MgZnVO4 (Imma)
functional: BEEF-vdW
magnetization M: 0.14 μB per atom

TiCo2Se3 (P2_1/m)
functional: LDA
magnetization M: 0.58 μB per atom

V2TiMoO8 (Cmm2)
functional: HSE06
magnetization M: 0.33 μB per atom

(111)-oriented CrIr3 surface (Pm-3m), thickness t = 4.4 Å
functional: HSE06
magnetization M: 0.52 μB per atom

(010)-oriented double perovskite MgSm2IrO6 surface, thickness t = 8.4 Å
functional: PBEsol
magnetization M: 0.90 μB per atom

Ba2CuP2O8, (001) thin film, ~13 Å thick
functional: r²SCAN
remark: not the ground state
magnetization M: 0.08 μB per atom

(110)-oriented MnCoPtGa surface (F-43m), thickness t = 4.2 Å
functional: LDA
magnetization M: 1.20 μB per atom

(11-20)-oriented CoNi3 surface (R-3m), thickness t = 3.7 Å
functional: PBEsol+SOC
magnetization M: 1.04 μB per atom

VPd3 (Pm-3m), (111) surface, 8.9 Å film
functional: r²SCAN
magnetization M: 0.47 μB per atom

Mg2Zr6Co5Ru3 (Pm)
functional: SOGGA
magnetization M: 0.09 μB per atom

BaMn2Ge2 (I4/mmm), (101) surface, 7.7 Å film
functional: PBEsol
magnetization M: 0.85 μB per atom

VPtS4 (C2/m), 2D sheet, 2 monolayers
functional: rVV10
magnetization M: 0.17 μB per atom

(100)-oriented YMn2Ge2 surface (I4/mmm), thickness t = 3.9 Å
functional: PBEsol
magnetization M: 1.16 μB per atom

(10-10)-oriented K2AgVCl6 surface (P-3m1), thickness t = 11.9 Å
functional: r²SCAN
magnetization M: 0.20 μB per atom

(11-20)-oriented GdCuGe surface (P6_3/mmc), thickness t = 4.2 Å
functional: HSE06
magnetization M: 2.33 μB per atom

(0001)-oriented Co2Ni3Cu surface (P-3m1), thickness t = 12.1 Å
functional: SOGGA
magnetization M: 0.86 μB per atom

(10-10)-oriented Nb2CoAl3 surface (P6_3/mmc), thickness t = 4.4 Å
functional: PBEsol
magnetization M: 0.11 μB per atom

Nb4MnFe5Al2 (Amm2)
functional: PBEsol
magnetization M: 0.69 μB per atom

(110)-oriented Co7Ge3 surface (C2/m), thickness t = 14.3 Å
functional: PBEsol
magnetization M: 0.59 μB per atom

(001)-oriented UPO4Cl surface (Cmcm), thickness t = 3.5 Å
functional: HSE06
magnetization M: 0.29 μB per atom

(100)-oriented La2Fe2O3S2 surface (I4/mmm), thickness t = 3.9 Å
functional: PBEsol
magnetization M: 0.89 μB per atom

CaBe2Ge2-type ThCo2P2
functional: r²SCAN
magnetization M: 0.13 μB per atom

FeRh4ZnSn2 (P4/mmm)
functional: r²SCAN
magnetization M: 0.53 μB per atom

Pt2Pd2Ni5 (C2/m)
functional: HISS
magnetization M: 0.66 μB per atom